Formula & Space group & Case & Theory & Remark & Surface energy γ [J m⁻²] & expt. \\
\hline
B19 MoIr & - & (001) facet, 9.6 Å slab & PET-OMAD-S (machine-learned potential) & - & 2.65 & - \\
CdZn4Se5 & R3m & (11-20) surface, 6.2 Å film & PET-OMat-S (machine-learned potential) & - & 0.30 & - \\
Pb3CdS4 & R-3m & (11-20) facet, 10.4 Å slab & DFT (PBE) & - & 0.32 & - \\
Ta2NbN3 & P-62m & (10-10) facet, 13.5 Å slab & DFT (PBEsol) & - & 3.55 & - \\
Fe2O3 & R-3c & (0001) facet, 4.4 Å slab & rigid-ion Morse (force field) & - & 3.64 & Fe2O3 (haematite, R-3c): mean surface energy = 1.357 J/m² (surface free energy in vacuo) \\
TaNb2CN2 & Immm & (010) facet, 6.6 Å slab & DFT-LDA & - & 1.80 & - \\
VCo2Al & Fm-3m & (110) facet, 6.0 Å slab & DFT (r2SCAN) & doubtful: it includes the strain energy of another functional's geometry & 2.69 & - \\
ordered InP0.5Sb0.5 & R3m & (11-20) facet, 4.4 Å slab & PBE+D3(BJ) & doubtful: it includes the strain energy of another functional's geometry & 0.49 & - \\
ordered In0.5Ga0.5As & P3m1 & (11-20) facet, 8.4 Å slab & RPBE & doubtful: it includes the strain energy of another functional's geometry & 0.29 & - \\
cementite (Fe3C) & - & (100) facet, 10.0 Å slab & DFT (PBE) & - & 2.98 & - \\
MgCdSTe & R3m & (11-20) facet, 8.6 Å slab & DFT (PBEsol) & - & 0.31 & - \\
hexagonal RhB & - & (10-10) facet, 8.7 Å slab & DFT (r2SCAN) & doubtful: it includes the strain energy of another functional's geometry & 2.47 & - \\
HfZr2N3 & I4/mmm & (110) facet, 6.8 Å slab & PET-OMAD-S (machine-learned potential) & - & 1.43 & - \\
Zr2Au & I4/mmm & (100) facet, 8.3 Å slab & WC & doubtful: it includes the strain energy of another functional's geometry & 1.95 & - \\
TiO & P-62m & (10-10) surface, 15.6 Å film & DFT (PBE) & doubtful: it includes the strain energy of another functional's geometry & 2.12 & - \\
RbKBrI & P4/mmm & (110) facet, 14.1 Å slab & DFT (PBEsol) & doubtful: it includes the strain energy of another functional's geometry & 0.10 & - \\
cubic CaF2 & - & (111) facet, 12.5 Å slab & DFT (PBEsol) & - & 0.41 & surface energy = 0.45 J/m² (fluorite, single crystal, (111) face, cleavage) \\
SnSTe & F-43m & (001) surface, 16.9 Å film & DFT (PBEsol) & doubtful: it includes the strain energy of another functional's geometry & 0.31 & - \\
Fe3Si & Fm-3m & (110) surface, 3.9 Å film & DFT-LDA & doubtful: it includes the strain energy of another functional's geometry & 2.84 & - \\
NaCl-type NaBr & - & (110) facet, 6.3 Å slab & DFT (r2SCAN) & - & 0.34 & NaBr (Fm-3m): surface energy = 0.178 J/m² ((001) face, extrapolated to 0 K, cleavage or contact angle) \\
Al3PAs2 & P3m1 & (11-20) facet, 9.9 Å slab & DFT (PBE) & - & 0.75 & - \\
LaNi2Si & R-3m & (11-20) facet, 4.0 Å slab & DFT-LDA & - & 1.82 & - \\
NiSi & Pmmn & (010) facet, 9.8 Å slab & DFT (PBEsol) & - & 1.93 & - \\
AgCuCl2 & P3m1 & (11-20) surface, 3.9 Å film & PET-MAD-S 1.6 (machine-learned potential) & - & 0.12 & - \\
monoclinic Ag2Te & - & (010) facet, 4.4 Å slab & r2SCAN+D4 & doubtful: it includes the strain energy of another functional's geometry & 0.45 & - \\
NbW2Mo & Imm2 & (010) facet, 4.5 Å slab & PET-OMAD-S (machine-learned potential) & - & 2.96 & - \\
gamma-MoNi3 & - & (100) facet, 4.2 Å slab & PET-OMAD-S (machine-learned potential) & - & 2.36 & - \\
GdCuAs2 & P4/nmm & (100) facet, 7.9 Å slab & MACE-MPA-0 (machine-learned potential) & - & 0.92 & - \\
θ-Al2Cu & I4/mcm & (101) surface, 7.6 Å film & PET-OMat-S (machine-learned potential) & - & 1.06 & - \\
ordered W0.5Mo0.5Si2 & C2/m & (100) facet, 3.9 Å slab & optB88-vdW & doubtful: it includes the strain energy of another functional's geometry & 2.40 & - \\
α-PbO2-type GeO2 & Pbcn & (100) facet, 6.5 Å slab & rigid-ion Morse (force field) & - & 2.79 & - \\
HfZrO4 & Pc & (010) surface, 15.1 Å film & DFT (PBE) & doubtful: it includes the strain energy of another functional's geometry & 1.74 & - \\